Formula	Symmetry	Case	Method	Remark	Result
calcium tungstate	C2/c	S incorporated on the O sublattice, on 1 of 16 sublattice sites	HLE16	-	computed widest gap near the Fermi level 2.688 eV; computed gap between filled and empty levels 2.688 eV
CaCrF₅	C2/c	Lu incorporated on the Ca sublattice, on 1 of 4 sublattice sites	PBEsol	-	substitution energy -0.22 eV
AsCu₃S₄	P4̄3m	Ir incorporated on the Cu sublattice, on 1 of 12 sublattice sites	PET-OMat-S (machine-learned potential)	-	substitution energy 1.02 eV
BeCd₃Te₄ (100)	I4̄2m	15.7 Å thick	HSE06	-	electron affinity 4.51 eV
AgAl₃Ni₂ (112̄0)	P3m1	5.6 Å thick	PBEsol	doubtful	density of states within about 0.2 eV of the Fermi level 0.712 states/eV per atom
tysonite-type bismuth trifluoride (0001)	-	7.2 Å thick	LDA	-	electron affinity 4.32 eV
Ba₃LaO₉Sn₂	P3̄m1	Ga incorporated on the Sn sublattice, on 1 of 4 sublattice sites	WC	doubtful: it includes the strain energy of another functional's geometry	substitution energy 1.25 eV
Ba₄NaO₁₂Ta₃	Im3̄m	-	PBEsol	doubtful	hole mass (harmonic mean over directions) 3.296 m_e
As₃B₅InP₃	Cm	Te incorporated on the As sublattice (next to 3 B and 1 In), on 1 of 9 sublattice sites	HISS	-	density of states within about 0.4 eV of the Fermi level 0.142 states/eV per atom
Sn₃Yb	-	(111) thin film, ~11 Å thick, outermost Sn replaced by Ge	r2SCAN	-	work function 3.62 eV
Ba₂Nb₅O₉	P4/mmm	K incorporated on the Ba sublattice, on 1 of 4 sublattice sites	BEEF-vdW	-	density of states within about 0.4 eV of the Fermi level 0.207 states/eV per atom
CHf₂N₂Ti	P3̄m1	Sn incorporated on the Hf sublattice, on 1 of 8 sublattice sites	r2SCAN	-	lattice constant a 3.178 Å; lattice constant c 7.732 Å; mean distance from the doped site to its 6 nearest neighbours 2.274 Å; change in volume per atom 0.704 %